| compound | symmetry | system | method | remark | Ga 2p XPS chemical shift vs. the mean of all gallium sites in the defect-free crystal [eV] | initial-state term of ΔEB(Ga 2p) (reference: mean over Ga sites in the perfect lattice) [eV] | screening contribution to the Ga 2p binding-energy shift vs. the gallium site average in the pristine crystal [eV] |
|---|---|---|---|---|---|---|---|
| beta-Ga2O3 | #12 | (Al_{Ga}–Ga_{i}) defect complex, charge +1, on the Ga site with 4 O at 1.84 to 1.87 Å, atom: Ga with 4 O at 1.95 to 2.05 Å, 1 Ga at 2.26 Å and 1 Al at 2.60 Å, part of the defect | r2SCAN ΔSCF | such values missed their lab check, which had only other elements | -0.32 | 0.33 | -0.65 |